Calculated properties

HSE06 gives CaScP (space group P4/nmm, No. 129) a DOS near EF (about ±0.2 eV) of 0.256 states/eV per atom.